Calculated properties

amorphous Ga-Zn oxide (Ga:Zn = 1:5), O atom (bonded to 2 Ga and 1 Zn; 2.73 Å from the defect) at interstitial H (charge -1; as a hydroxyl; nearest metals Zn at 2.4 Å, Zn at 2.4 Å, Zn at 2.5 Å, Ga at 2.6 Å and Zn at 2.8 Å); LAK on r2SCAN geometries (remark: such values missed their lab check; a learned potential made the glass; metals trap two of the electrons, and in HSE06 such forms are almost never as stable as charge +1); quadrupole coupling C_Q of ¹⁷O 4.96 MHz
amorphous In-Zn oxide (In:Zn = 1:3), O atom (bonded to 2 In and 2 Zn; to 2 In and 1 Zn without the defect; 2.88 Å from the defect) at interstitial H (charge -1; as H on metal; nearest metals In at 1.8 Å, Zn at 2.5 Å, Zn at 2.6 Å, Zn at 2.7 Å and Zn at 3.2 Å); r2SCAN (remark: such values missed their lab check; a learned potential made the glass; usually not the lowest form at this charge; the sign means little, as η is near 1); quadrupole coupling C_Q of ¹⁷O -1.86 MHz; field-gradient asymmetry η 0.92
amorphous 1:3:6 indium-gallium-zinc oxide, O atom (bonded to 2 Ga and 1 Zn at 1.83 to 2.07 Å), defect-free, quenched sample 6; r2SCAN with semicore states (remark: such values missed their lab check; a learned potential made the glass); quadrupole coupling C_Q of ¹⁷O 5.83 MHz
amorphous In-Ga-O with In:Ga = 2:1, O atom (bonded to 4 In at 2.10 to 2.38 Å), defect-free, quenched sample 7; r2SCAN with semicore states (remark: such values missed their lab check; a learned potential made the glass); quadrupole coupling C_Q of ¹⁷O -2.95 MHz
amorphous 10:1:1 indium-gallium-zinc oxide, O atom (neighbours In at 2.05 Å (which has 4 O), In at 2.11 Å (5 O), In at 2.23 Å (5 O); 2.37 Å from the defect) at an O vacancy holding one H (charge -1; as H on metal; the missing O was bonded to 4 In; nearest metals In at 1.7 Å, In at 1.9 Å, In at 2.6 Å, In at 2.6 Å and In at 4.0 Å); r2SCAN (remark: such values missed their lab check; a learned potential made the glass; it may ionize in a larger cell; metals trap two of the electrons, and in HSE06 such forms are almost never as stable as charge +1); quadrupole coupling C_Q of ¹⁷O 5.90 MHz; field-gradient asymmetry η 0.65
amorphous In-Ga-O with In:Ga = 1:2, O atom (bonded to 1 In and 2 Ga; 2.62 Å from the defect) at interstitial H (charge -1; as H on metal; nearest metals In at 1.8 Å, In at 2.0 Å, Ga at 2.7 Å, Ga at 2.9 Å and Ga at 3.0 Å); HSE06 on r2SCAN geometries (remark: such values missed their lab check; a learned potential made the glass; usually not the lowest form at this charge); quadrupole coupling C_Q of ¹⁷O 4.58 MHz
amorphous 1:4:1 indium-gallium-zinc oxide, O atom (bonded to 2 Ga and 2 Zn; 3.03 Å from the defect) at an O vacancy (charge +2; the missing O was bonded to 2 Ga and 1 Zn; nearest metals Ga at 2.3 Å, Zn at 2.4 Å, Ga at 2.6 Å, Ga at 3.5 Å and Ga at 3.6 Å); r2SCAN (remark: such values missed their lab check; a learned potential made the glass; the sign means little, as η is near 1); quadrupole coupling C_Q of ¹⁷O -2.45 MHz; field-gradient asymmetry η 0.97
amorphous 1:3:2 indium-gallium-zinc oxide, O atom (bonded to 2 Ga and 1 Zn at 1.82 to 1.95 Å), defect-free, quenched sample 8; r2SCAN with semicore states (remark: such values missed their lab check; a learned potential made the glass); quadrupole coupling C_Q of ¹⁷O 4.56 MHz